DFT results

perovskite MnGeO3, (010) surface; r²SCAN; surface formation energy: 1.20 J m-2